Computed values

DFT (r2SCAN) run on the bcc W(110) / about 10 Å of melt-quenched TaN / bcc W(110) junction, the lowest in energy of 3 small samples, listed from the bottom up, close-packed rows parallel (remark: a learned potential made the glass) finished: net Bader charge per area of the lower W = 2.4 e/nm², net Bader charge per area of the TaN = -5.4 e/nm², net Bader charge per area of the upper W = 3.0 e/nm²